We ran r²SCAN on an In atom (neighbours O at 2.09, 2.10 and 2.15 Å; H at 1.75 Å; nearest metal Ga at 3.05 Å; 1.75 Å from the defect) at an O vacancy holding one H (charge 0; as H on metal; the missing O was bonded to 2 In and 2 Zn; nearest metals In at 2.1 Å, Zn at 2.4 Å, In at 2.4 Å, Zn at 2.6 Å and Ga at 4.1 Å) in amorphous InGaZnO4 of low density (5.24 g/cm³) (remark: not checked against measurements; a learned potential made the glass; this method's Ga and In couplings were 30 to 70% too small in two measured radicals; the isotropic part lacks core polarization; this form is never the stable one in HSE06) and found that its A_iso(¹¹⁵In) is 867 MHz, its smallest-magnitude principal value of the ¹¹⁵In hyperfine tensor is 848 MHz, its intermediate-magnitude principal value of the ¹¹⁵In hyperfine tensor is 848 MHz and its principal ¹¹⁵In hyperfine coupling constant of greatest magnitude is 906 MHz.